Relaxed structures from a DFT study of Zn on Ir's site at the 1/2⟨110⟩ 60° dislocation in Ir (Fm-3m)

They can include metastable forms and reference structures, such as a clean host or a free molecule. Learned potentials proposed many of the starting structures, and made any amorphous part.

The defect in the dipole's cell (Ir629Zn), relaxed in PBEsol with the first 420 atoms held:
630
Lattice="41.2196 0 -0.6772 1.2199 26.5685 0.7014 0 0 8.1259" pbc="T T T"
Ir 29.19 1.041 -0.292
Ir 24.336 1.26 -0.314
Ir 35.643 3.057 -0.193
Ir 30.854 3.17 -0.224
Ir 26.027 3.374 -0.24
Ir 32.51 5.323 -0.163
Ir 27.737 5.492 -0.171
Ir 22.82 5.698 -0.175
Ir 40.429 3.069 -0.131
Ir 37.247 5.254 -0.142
Ir 34.148 7.5 -0.118
Ir 38.822 7.468 -0.115
Ir 29.502 7.641 -0.119
Ir 24.94 7.872 -0.109
Ir 20.484 8.04 -0.073
Ir 26.536 10.019 -0.053
Ir 16.011 7.983 0.024
Ir 21.998 10.23 -0.01
Ir 28.119 12.183 -0.007
Ir 23.564 12.403 0.025
Ir 17.475 10.246 0.074
Ir 19.005 12.484 0.07
Ir 25.146 14.57 0.064
Ir 15.953 14.682 0.139
Ir 20.551 14.695 0.09
Ir 22.118 16.889 0.12
Ir 12.946 10.178 0.213
Ir 14.444 12.432 0.158
Ir 11.351 14.57 0.23
Ir 23.715 19.074 0.159
Ir 25.382 21.24 0.206
Ir 11.497 7.925 0.259
Ir 9.859 12.287 0.304
Ir 27.056 23.379 0.269
Ir 28.732 25.497 0.338
Ir 23.893 25.694 0.313
Ir 8.376 9.992 0.387
Ir 5.27 12.09 0.448
Ir 6.76 14.384 0.36
Ir 2.274 7.549 0.544
Ir 6.922 7.704 0.468
Ir 3.773 9.811 0.503
Ir 2.463 0.949 0.604
Ir 3.997 3.19 0.607
Ir 0.762 5.301 0.563
Ir 5.506 5.436 0.586
Ir 7.292 1.122 0.678
Ir 8.803 3.365 0.669
Ir 10.305 5.602 0.677
Ir 12.145 1.304 0.775
Ir 17.028 1.386 0.948
Ir 13.699 3.519 0.879
Ir 21.9 1.357 1.022
Ir 18.641 3.585 1.041
Ir 26.766 1.15 1.052
Ir 33.252 3.097 1.143
Ir 28.447 3.265 1.122
Ir 23.597 3.489 1.104
Ir 15.245 5.711 1.092
Ir 38.034 3.048 1.187
Ir 34.88 5.274 1.2
Ir 39.614 5.263 1.228
Ir 30.131 5.398 1.186
Ir 25.317 5.599 1.183
Ir 20.22 5.746 1.175
Ir 36.484 7.469 1.239
Ir 41.159 7.496 1.235
Ir 31.819 7.558 1.235
Ir 27.206 7.746 1.238
Ir 18.258 8.008 1.315
Ir 22.705 7.995 1.259
Ir 28.818 9.905 1.289
Ir 24.265 10.141 1.319
Ir 19.733 10.259 1.379
Ir 25.842 12.299 1.363
Ir 21.284 12.469 1.398
Ir 22.851 14.649 1.43
Ir 6.988 25.452 1.382
Ir 13.752 7.978 1.495
Ir 15.216 10.219 1.49
Ir 16.726 12.467 1.462
Ir 13.652 14.636 1.533
Ir 18.251 14.704 1.465
Ir 24.428 16.827 1.468
Ir 15.171 16.891 1.512
Ir 19.802 16.921 1.481
Ir 12.038 19.034 1.535
Ir 26.037 19 1.513
Ir 16.707 19.131 1.51
Ir 21.382 19.122 1.511
Ir 8.789 21.141 1.481
Ir 13.537 21.285 1.504
Ir 18.272 21.353 1.531
Ir 10.291 23.387 1.456
Ir 15.081 23.522 1.514
Ir 11.82 25.629 1.454
Ir 12.154 12.372 1.579
Ir 9.054 14.484 1.645
Ir 10.546 16.768 1.584
Ir 7.398 18.868 1.626
Ir 23.007 21.306 1.554
Ir 24.653 23.467 1.613
Ir 19.867 23.557 1.579
Ir 16.652 25.742 1.564
Ir 21.483 25.749 1.647
Ir 9.222 7.81 1.74
Ir 10.664 10.097 1.656
Ir 7.565 12.187 1.735
Ir 26.309 25.604 1.682
Ir 6.079 9.893 1.807
Ir 1.602 3.119 1.934
Ir 3.131 5.362 1.928
Ir 4.603 7.618 1.871
Ir 4.875 1.031 1.997
Ir 6.399 3.274 1.99
Ir 7.892 5.521 1.958
Ir 9.719 1.218 2.072
Ir 11.224 3.461 2.081
Ir 14.583 1.353 2.225
Ir 19.468 1.397 2.347
Ir 16.165 3.555 2.34
Ir 12.782 5.647 2.277
Ir 29.19 1.041 2.416
Ir 24.336 1.26 2.395
Ir 21.138 3.581 2.435
Ir 35.643 3.057 2.515
Ir 30.854 3.17 2.485
Ir 26.027 3.374 2.469
Ir 32.51 5.323 2.546
Ir 27.737 5.492 2.538
Ir 17.706 5.741 2.507
Ir 22.82 5.698 2.534
Ir 40.429 3.069 2.577
Ir 37.247 5.254 2.567
Ir 34.148 7.5 2.59
Ir 38.822 7.468 2.594
Ir 29.502 7.641 2.589
Ir 24.94 7.872 2.6
Ir 20.484 8.04 2.636
Ir 16.011 7.983 2.732
Ir 26.536 10.019 2.656
Ir 21.998 10.23 2.698
Ir 28.119 12.183 2.702
Ir 23.564 12.403 2.733
Ir 17.475 10.246 2.783
Ir 19.005 12.484 2.778
Ir 25.146 14.57 2.772
Ir 15.953 14.682 2.848
Ir 20.551 14.695 2.799
Ir 17.486 16.921 2.847
Ir 22.118 16.889 2.828
Ir 11.166 21.22 2.848
Ir 7.888 23.301 2.78
Ir 12.688 23.464 2.837
Ir 9.407 25.544 2.772
Ir 12.946 10.178 2.922
Ir 14.444 12.432 2.867
Ir 11.351 14.57 2.938
Ir 12.857 16.839 2.896
Ir 9.711 18.96 2.923
Ir 14.371 19.093 2.871
Ir 19.045 19.142 2.863
Ir 23.715 19.074 2.867
Ir 25.382 21.24 2.915
Ir 15.905 21.333 2.87
Ir 20.639 21.343 2.898
Ir 17.475 23.554 2.904
Ir 14.233 25.7 2.857
Ir 11.497 7.925 2.968
Ir 9.859 12.287 3.013
Ir 8.244 16.68 2.993
Ir 27.056 23.379 2.977
Ir 22.258 23.529 2.953
Ir 28.732 25.497 3.046
Ir 23.893 25.694 3.022
Ir 19.07 25.762 2.969
Ir 8.376 9.992 3.096
Ir 6.76 14.384 3.069
Ir 6.922 7.704 3.177
Ir 3.773 9.811 3.212
Ir 5.27 12.09 3.156
Ir 2.463 0.949 3.312
Ir 3.997 3.19 3.316
Ir 0.762 5.301 3.272
Ir 5.506 5.436 3.295
Ir 2.274 7.549 3.253
Ir 7.292 1.122 3.386
Ir 8.803 3.365 3.377
Ir 10.305 5.602 3.386
Ir 12.145 1.304 3.484
Ir 13.699 3.519 3.587
Ir 17.028 1.386 3.657
Ir 21.9 1.357 3.731
Ir 18.641 3.585 3.749
Ir 26.766 1.15 3.761
Ir 28.447 3.265 3.831
Ir 23.597 3.489 3.813
Ir 15.245 5.711 3.801
Ir 38.034 3.048 3.895
Ir 33.252 3.097 3.852
Ir 34.88 5.274 3.908
Ir 39.614 5.263 3.937
Ir 30.131 5.398 3.894
Ir 25.317 5.599 3.892
Ir 20.22 5.746 3.883
Ir 36.484 7.469 3.947
Ir 41.159 7.496 3.944
Ir 31.819 7.558 3.943
Ir 27.206 7.746 3.947
Ir 18.258 8.008 4.023
Ir 22.705 7.995 3.968
Ir 28.818 9.905 3.998
Ir 24.265 10.141 4.028
Ir 19.733 10.259 4.088
Ir 25.842 12.299 4.071
Ir 21.284 12.469 4.106
Ir 22.851 14.649 4.139
Ir 6.988 25.452 4.091
Ir 13.752 7.978 4.203
Ir 15.216 10.219 4.199
Ir 16.726 12.467 4.17
Ir 13.652 14.636 4.241
Ir 18.251 14.704 4.174
Ir 24.428 16.827 4.177
Ir 15.171 16.891 4.221
Ir 19.802 16.921 4.19
Ir 12.038 19.034 4.244
Ir 26.037 19 4.222
Ir 16.707 19.132 4.218
Ir 21.382 19.122 4.219
Ir 8.789 21.141 4.19
Ir 13.537 21.285 4.213
Ir 18.272 21.353 4.239
Ir 10.291 23.387 4.164
Ir 15.081 23.522 4.222
Ir 11.82 25.629 4.163
Ir 12.154 12.372 4.288
Ir 10.546 16.768 4.292
Ir 7.398 18.868 4.335
Ir 23.007 21.306 4.263
Ir 24.653 23.467 4.322
Ir 19.867 23.557 4.287
Ir 16.652 25.742 4.273
Ir 9.222 7.81 4.449
Ir 10.664 10.097 4.365
Ir 7.565 12.187 4.444
Ir 9.054 14.484 4.353
Ir 26.309 25.604 4.39
Ir 21.483 25.749 4.355
Ir 6.079 9.893 4.516
Ir 1.602 3.119 4.642
Ir 3.131 5.362 4.637
Ir 4.603 7.618 4.579
Ir 4.875 1.031 4.705
Ir 6.399 3.274 4.699
Ir 7.892 5.521 4.667
Ir 9.719 1.218 4.78
Ir 11.224 3.461 4.79
Ir 14.583 1.353 4.933
Ir 16.165 3.555 5.048
Ir 12.782 5.647 4.985
Ir 29.19 1.041 5.125
Ir 24.336 1.26 5.103
Ir 19.468 1.397 5.056
Ir 21.138 3.581 5.144
Ir 35.643 3.057 5.224
Ir 30.854 3.17 5.194
Ir 26.027 3.374 5.178
Ir 27.737 5.492 5.246
Ir 17.706 5.741 5.216
Ir 22.82 5.698 5.243
Ir 40.429 3.069 5.286
Ir 32.51 5.323 5.254
Ir 37.247 5.254 5.275
Ir 34.148 7.5 5.299
Ir 38.822 7.468 5.302
Ir 29.502 7.641 5.298
Ir 24.94 7.872 5.308
Ir 20.484 8.04 5.344
Ir 16.011 7.983 5.441
Ir 26.536 10.019 5.365
Ir 21.998 10.23 5.407
Ir 28.119 12.183 5.411
Ir 23.564 12.403 5.442
Ir 17.475 10.246 5.492
Ir 19.005 12.484 5.487
Ir 25.146 14.57 5.481
Ir 20.551 14.695 5.508
Ir 22.118 16.889 5.537
Ir 7.888 23.301 5.489
Ir 12.688 23.464 5.546
Ir 9.407 25.544 5.481
Ir 12.946 10.178 5.63
Ir 14.444 12.432 5.576
Ir 11.351 14.57 5.647
Ir 15.953 14.682 5.556
Ir 12.857 16.839 5.605
Ir 17.486 16.921 5.556
Ir 9.711 18.96 5.631
Ir 14.371 19.093 5.58
Ir 19.045 19.142 5.572
Ir 23.715 19.074 5.576
Ir 11.166 21.22 5.557
Ir 25.382 21.24 5.623
Ir 15.905 21.333 5.579
Ir 20.639 21.343 5.607
Ir 17.475 23.554 5.613
Ir 14.233 25.7 5.565
Ir 11.497 7.925 5.676
Ir 9.859 12.287 5.722
Ir 8.244 16.68 5.702
Ir 27.056 23.379 5.686
Ir 22.258 23.529 5.662
Ir 23.893 25.694 5.73
Ir 19.07 25.762 5.678
Ir 8.376 9.992 5.804
Ir 6.76 14.384 5.778
Ir 28.732 25.497 5.755
Ir 6.922 7.704 5.885
Ir 3.773 9.811 5.921
Ir 5.27 12.09 5.865
Ir 2.463 0.949 6.021
Ir 3.997 3.19 6.024
Ir 0.762 5.301 5.981
Ir 5.506 5.436 6.003
Ir 2.274 7.549 5.961
Ir 7.292 1.122 6.095
Ir 8.803 3.365 6.086
Ir 10.305 5.602 6.094
Ir 12.145 1.304 6.192
Ir 13.699 3.519 6.296
Ir 17.028 1.386 6.366
Ir 21.9 1.357 6.439
Ir 26.766 1.15 6.47
Ir 28.447 3.265 6.539
Ir 23.597 3.489 6.521
Ir 18.641 3.585 6.458
Ir 15.245 5.711 6.509
Ir 38.034 3.048 6.604
Ir 33.252 3.097 6.561
Ir 34.88 5.274 6.617
Ir 39.614 5.263 6.645
Ir 30.131 5.398 6.603
Ir 25.317 5.599 6.6
Ir 20.22 5.746 6.592
Ir 36.484 7.469 6.656
Ir 41.159 7.496 6.652
Ir 31.819 7.558 6.652
Ir 27.206 7.746 6.655
Ir 18.258 8.008 6.732
Ir 22.705 7.995 6.677
Ir 28.818 9.905 6.707
Ir 24.265 10.141 6.737
Ir 19.733 10.259 6.796
Ir 25.842 12.299 6.78
Ir 21.284 12.469 6.815
Ir 22.851 14.649 6.848
Ir 6.988 25.452 6.799
Ir 13.752 7.978 6.912
Ir 15.216 10.219 6.908
Ir 16.726 12.467 6.879
Ir 18.251 14.704 6.882
Ir 24.428 16.827 6.886
Ir 15.171 16.891 6.929
Ir 19.802 16.921 6.899
Ir 26.037 19 6.931
Ir 16.707 19.132 6.927
Ir 21.382 19.122 6.928
Ir 8.789 21.141 6.899
Ir 13.537 21.285 6.922
Ir 18.272 21.353 6.948
Ir 10.291 23.387 6.873
Ir 15.081 23.522 6.931
Ir 11.82 25.629 6.871
Ir 12.154 12.372 6.997
Ir 13.652 14.636 6.95
Ir 10.546 16.768 7.001
Ir 7.398 18.868 7.043
Ir 12.038 19.034 6.952
Ir 23.007 21.306 6.971
Ir 24.653 23.467 7.03
Ir 19.867 23.557 6.996
Ir 16.652 25.742 6.982
Ir 10.664 10.097 7.074
Ir 9.054 14.484 7.062
Ir 26.309 25.604 7.099
Ir 21.483 25.749 7.064
Ir 9.222 7.81 7.158
Ir 6.079 9.893 7.224
Ir 7.565 12.187 7.153
Ir 3.131 5.362 7.346
Ir 4.603 7.618 7.288
Ir 4.875 1.031 7.414
Ir 1.602 3.119 7.351
Ir 6.399 3.274 7.407
Ir 7.892 5.521 7.376
Ir 9.719 1.218 7.489
Ir 11.224 3.461 7.498
Ir 14.583 1.353 7.642
Ir 12.782 5.647 7.694
Ir 19.468 1.397 7.765
Ir 16.165 3.555 7.757
Ir 21.138 3.581 7.852
Ir 17.706 5.741 7.925
Ir 7.888 23.301 8.198
Ir 9.407 25.544 8.19
Ir 12.857 16.839 8.313
Ir 17.486 16.921 8.265
Ir 9.711 18.96 8.34
Ir 14.371 19.093 8.289
Ir 19.045 19.142 8.28
Ir 11.166 21.22 8.266
Ir 15.905 21.333 8.287
Ir 20.639 21.343 8.316
Ir 12.688 23.464 8.254
Ir 17.475 23.554 8.321
Ir 14.233 25.7 8.274
Ir 8.244 16.68 8.411
Ir 22.258 23.529 8.371
Ir 19.07 25.762 8.387
Ir 34.021 0.872 -0.26
Ir 38.847 0.854 -0.191
Ir 35.734 9.692 -0.086
Ir 40.367 9.699 -0.111
Ir 31.114 9.811 -0.073
Ir 37.291 11.903 -0.064
Ir 38.824 14.13 -0.057
Ir 40.324 16.387 -0.075
Ir 41.791 18.633 -0.054
Ir 32.695 11.991 -0.032
Ir 34.265 14.148 0.002
Ir 29.711 14.355 0.037
Ir 35.825 16.319 0.026
Ir 31.297 16.516 0.081
Ir 26.729 16.742 0.108
Zn 37.305 18.611 0.104
Ir 32.891 18.657 0.137
Ir 28.345 18.903 0.157
Ir 35.208 20.865 0.218
Ir 30.177 21.05 0.211
Ir 40.223 20.878 0.267
Ir 36.832 22.997 0.338
Ir 31.899 23.16 0.285
Ir 3.661 16.478 0.444
Ir 38.457 25.213 0.427
Ir 33.595 25.281 0.365
Ir 2.171 14.212 0.515
Ir 41.778 23.069 0.461
Ir 0.67 11.953 0.551
Ir 36.43 0.846 1.12
Ir 31.609 0.943 1.074
Ir 33.419 9.736 1.275
Ir 38.051 9.681 1.259
Ir 34.99 11.918 1.309
Ir 39.591 11.908 1.262
Ir 30.401 12.074 1.334
Ir 36.547 14.12 1.333
Ir 41.102 14.161 1.252
Ir 38.074 16.346 1.332
Ir 2.132 25.277 1.274
Ir 31.987 14.242 1.375
Ir 27.432 14.468 1.406
Ir 33.565 16.407 1.412
Ir 39.517 18.619 1.379
Ir 3.976 20.984 1.356
Ir 5.482 23.21 1.392
Ir 29.018 16.634 1.451
Ir 35.114 18.571 1.48
Ir 30.626 18.787 1.504
Ir 32.632 20.94 1.569
Ir 37.789 20.866 1.606
Ir 27.769 21.152 1.564
Ir 29.471 23.274 1.631
Ir 5.949 16.579 1.71
Ir 34.344 23.049 1.658
Ir 39.325 23.049 1.74
Ir 36.027 25.217 1.747
Ir 31.159 25.387 1.703
Ir 4.465 14.288 1.793
Ir 2.835 18.653 1.848
Ir 40.909 25.242 1.843
Ir 0.049 0.885 1.905
Ir 1.461 9.747 1.895
Ir 2.971 12.012 1.859
Ir 1.379 16.412 1.883
Ir 34.02 0.873 2.449
Ir 1.477 20.937 2.419
Ir 38.848 0.855 2.518
Ir 35.734 9.692 2.623
Ir 40.366 9.703 2.6
Ir 31.113 9.811 2.636
Ir 37.291 11.893 2.644
Ir 40.332 16.384 2.633
Ir 41.794 18.626 2.636
Ir 32.692 11.983 2.677
Ir 38.826 14.126 2.652
Ir 34.266 14.156 2.709
Ir 29.711 14.352 2.745
Ir 35.829 16.356 2.73
Ir 3.047 23.113 2.672
Ir 4.559 25.355 2.695
Ir 31.292 16.51 2.789
Ir 26.73 16.742 2.817
Ir 32.874 18.648 2.836
Ir 37.302 18.588 2.838
Ir 6.395 21.055 2.811
Ir 28.349 18.904 2.867
Ir 35.221 20.87 2.925
Ir 30.173 21.048 2.92
Ir 40.23 20.883 2.976
Ir 36.829 23.013 3.049
Ir 31.898 23.159 2.994
Ir 5.102 18.755 3.077
Ir 38.462 25.215 3.135
Ir 33.594 25.282 3.074
Ir 2.171 14.214 3.222
Ir 3.661 16.479 3.152
Ir 41.776 23.073 3.17
Ir 0.671 11.952 3.26
Ir 36.43 0.846 3.829
Ir 31.608 0.942 3.783
Ir 33.42 9.736 3.984
Ir 38.052 9.678 3.968
Ir 34.991 11.923 4.017
Ir 39.587 11.926 3.971
Ir 30.401 12.074 4.043
Ir 36.546 14.118 4.041
Ir 41.106 14.162 3.96
Ir 38.086 16.344 4.042
Ir 2.131 25.276 3.983
Ir 31.988 14.241 4.084
Ir 27.433 14.468 4.114
Ir 33.56 16.403 4.123
Ir 39.551 18.618 4.098
Ir 3.973 20.98 4.065
Ir 5.48 23.209 4.101
Ir 29.019 16.637 4.161
Ir 35.084 18.575 4.187
Ir 30.649 18.789 4.217
Ir 32.636 20.939 4.274
Ir 37.766 20.858 4.314
Ir 27.768 21.152 4.273
Ir 29.471 23.274 4.339
Ir 5.947 16.579 4.419
Ir 39.317 23.044 4.449
Ir 34.337 23.052 4.365
Ir 31.158 25.387 4.412
Ir 4.465 14.288 4.502
Ir 36.028 25.214 4.455
Ir 0.049 0.886 4.614
Ir 1.462 9.748 4.603
Ir 2.971 12.012 4.568
Ir 1.382 16.409 4.591
Ir 2.813 18.655 4.565
Ir 40.907 25.242 4.553
Ir 1.468 20.938 5.124
Ir 34.02 0.874 5.158
Ir 38.848 0.855 5.226
Ir 35.734 9.692 5.332
Ir 40.366 9.703 5.305
Ir 31.114 9.811 5.345
Ir 40.338 16.381 5.34
Ir 37.291 11.895 5.353
Ir 32.692 11.982 5.384
Ir 38.827 14.121 5.357
Ir 34.265 14.154 5.42
Ir 41.797 18.631 5.366
Ir 3.045 23.11 5.381
Ir 4.557 25.354 5.404
Ir 29.711 14.353 5.454
Ir 35.827 16.355 5.452
Ir 31.292 16.512 5.5
Ir 26.73 16.742 5.525
Ir 37.316 18.553 5.467
Ir 6.395 21.055 5.519
Ir 32.879 18.655 5.576
Ir 28.348 18.904 5.574
Ir 35.205 20.873 5.637
Ir 30.177 21.049 5.628
Ir 40.216 20.881 5.687
Ir 31.899 23.16 5.702
Ir 5.099 18.758 5.782
Ir 36.827 23.016 5.76
Ir 38.459 25.213 5.844
Ir 33.594 25.283 5.781
Ir 2.17 14.213 5.933
Ir 3.661 16.479 5.86
Ir 41.771 23.07 5.878
Ir 0.67 11.953 5.969
Ir 36.431 0.846 6.537
Ir 31.609 0.942 6.492
Ir 33.419 9.736 6.693
Ir 38.051 9.682 6.677
Ir 34.992 11.919 6.724
Ir 39.591 11.91 6.682
Ir 36.548 14.12 6.747
Ir 41.102 14.162 6.672
Ir 38.083 16.346 6.748
Ir 2.129 25.275 6.692
Ir 30.402 12.075 6.752
Ir 31.988 14.243 6.791
Ir 27.432 14.468 6.823
Ir 33.565 16.406 6.834
Ir 39.525 18.623 6.825
Ir 3.979 20.983 6.775
Ir 5.483 23.21 6.809
Ir 29.018 16.635 6.869
Ir 35.135 18.565 6.899
Ir 30.625 18.787 6.926
Ir 37.747 20.849 7.015
Ir 32.637 20.943 6.984
Ir 27.771 21.152 6.981
Ir 29.471 23.274 7.048
Ir 5.947 16.579 7.127
Ir 34.344 23.054 7.075
Ir 31.159 25.386 7.12
Ir 4.465 14.288 7.21
Ir 39.308 23.041 7.159
Ir 36.027 25.218 7.166
Ir 0.046 0.884 7.322
Ir 1.461 9.747 7.311
Ir 2.971 12.012 7.276
Ir 1.38 16.412 7.302
Ir 2.834 18.654 7.27
Ir 40.9 25.236 7.261
Ir 1.471 20.935 7.831
Ir 3.046 23.111 8.089
Ir 4.558 25.355 8.112
Ir 6.397 21.055 8.228
Ir 5.101 18.756 8.495
